Calculated properties

Q: What does DD-r2SCANH with spin-orbit coupling give for B₅SeS₄ (#12)?
A: The DD-r2SCANH minimum direct gap minus fundamental gap is 0.19 eV.

Q: What does DD-r2SCANH with spin-orbit coupling give for NaSbSe₂ (#14)?
A: The DD-r2SCANH minimum direct gap minus fundamental gap is 0.02 eV.

Task: estimate the DD-r2SCANH with spin-orbit coupling result for Na2ZnTiO4 (C2).
Answer: DD-r2SCANH minimum direct gap minus fundamental gap 0.22 eV

Task: estimate the DD-r2SCANH with spin-orbit coupling result for Rb₂MgHgF₆ (#225).
Answer: DD-r2SCANH minimum direct gap minus fundamental gap 0.00 eV

Q: What does DD-r2SCANH with spin-orbit coupling give for Sr2GaTaO6 (I4/m)?
A: The DD-r2SCANH minimum direct gap minus fundamental gap is 0.00 eV.

Q: What does DD-r2SCANH with spin-orbit coupling give for Cs2CuAuO2 (Imm2)?
A: The DD-r2SCANH minimum direct gap minus fundamental gap is 0.00 eV.

Task: estimate the DD-r2SCANH with spin-orbit coupling result for BiInO3 (Pna21).
Answer: DD-r2SCANH minimum direct gap minus fundamental gap 0.10 eV

Task: estimate the DD-r2SCANH result for LiScS₂ (#166).
Answer: DD-r2SCANH minimum direct gap minus fundamental gap 1.06 eV